We ran DFT-PBEsol on the polar Pca2₁ phase of HfO<sub>2</sub> with 6.25 cat.% Ce ((111) film at -3% biaxial strain, one quasi-random Hf30Ce2O64 cell, uniform polarization reversal with oxygen crossing the cation planes, through Pbcm) (remark: the same calculation in r2SCAN+rVV10 missed its lab check; real films switch at far lower fields) and found that its forward-switching intrinsic E<sub>c</sub>, from the steepest gradient of the energy–polarization path is 18.3 MV/cm and its intrinsic coercive field for backward switching, from the steepest slope of the energy path is 16.3 MV/cm.

We ran r2SCAN+rVV10 on polar orthorhombic ZrO<sub>2</sub> (space group 29) with cation-site Pb at 3.12% and compensating O vacancies on 1.56% of the O sublattice (stress-free, one quasi-random Zr31PbO63 cell, uniform polarization reversal through the tetragonal structure) (remark: this method missed its lab check; real films switch at far lower fields) and found that its forward-switching intrinsic E<sub>c</sub>, from the steepest gradient of the energy–polarization path is 9.4 MV/cm and its intrinsic coercive field for backward switching, from the steepest slope of the energy path is 3.1 MV/cm.

We ran r2SCAN+rVV10 on B-substituted wurtzite AlN (6.25% cation-site substitution) (stress-free, one quasi-random Al45B3N48 cell, uniform polarization reversal through the layered hexagonal structure) (remark: this method missed its lab check; real films switch at far lower fields) and found that its forward-switching intrinsic E<sub>c</sub>, from the steepest gradient of the energy–polarization path is 33.5 MV/cm and its intrinsic coercive field for backward switching, from the steepest slope of the energy path is 33.6 MV/cm.

When cation-codoped polar orthorhombic HfO<sub>2</sub> containing Y (6.25% of cation sites) and Nb (6.25% of cation sites) (stress-free, one quasi-random Hf28Y2Nb2O64 cell, uniform polarization reversal with oxygen crossing the cation planes, through Pbcm) is calculated with DFT (LDA) (remark: the same calculation in r2SCAN+rVV10 missed its lab check; real films switch at far lower fields), the forward-switching intrinsic E<sub>c</sub>, from the steepest gradient of the energy–polarization path is 18.3 MV/cm and the intrinsic coercive field for backward switching, from the steepest slope of the energy path is 18.2 MV/cm.

We ran DFT-PBEsol on polar orthorhombic (Pca21) ZrO2 with Sc on 12.5% of the cation sites and Nb on 12.5% of the cation sites (stress-free, one quasi-random Zr24Sc4Nb4O64 cell, uniform polarization reversal with oxygen crossing the cation planes, through Pbcm) (remark: the same calculation in r2SCAN+rVV10 missed its lab check; real films switch at far lower fields) and found that its forward-switching intrinsic E<sub>c</sub>, from the steepest gradient of the energy–polarization path is 15.0 MV/cm and its intrinsic coercive field for backward switching, from the steepest slope of the energy path is 14.3 MV/cm.

When polar orthorhombic ZrO<sub>2</sub> (space group 29) with cation-site Bi at 6.25% and compensating O vacancies on 1.56% of the O sublattice (stress-free, one quasi-random Zr30Bi2O63 cell, uniform polarization reversal through the tetragonal structure) is calculated with DFT-PBEsol (remark: the same calculation in r2SCAN+rVV10 missed its lab check; real films switch at far lower fields), the forward-switching intrinsic E<sub>c</sub>, from the steepest gradient of the energy–polarization path is 9.5 MV/cm and the intrinsic coercive field for backward switching, from the steepest slope of the energy path is 4.6 MV/cm.

We ran DFT (LDA) on polar orthorhombic (Pca21) Hf0.25Zr0.75O2 with uncompensated vacancies on 4.69% of the O sites (stress-free, one quasi-random Zr24Hf8O61 cell, uniform polarization reversal through the tetragonal structure) (remark: the same calculation in r2SCAN+rVV10 missed its lab check; real films switch at far lower fields) and found that its forward-switching intrinsic E<sub>c</sub>, from the steepest gradient of the energy–polarization path is 13.3 MV/cm and its intrinsic coercive field for backward switching, from the steepest slope of the energy path is 13.2 MV/cm.

We ran DFT (LDA) on wurtzite Ga0.75Sc0.25N with Lu on 8.33% of the cation sites (stress-free, one quasi-random Ga32Sc12Lu4N48 cell, uniform polarization reversal through the layered hexagonal structure) (remark: the same calculation in r2SCAN+rVV10 missed its lab check; real films switch at far lower fields) and found that its forward-switching intrinsic E<sub>c</sub>, from the steepest gradient of the energy–polarization path is 19.3 MV/cm and its intrinsic coercive field for backward switching, from the steepest slope of the energy path is 18.7 MV/cm.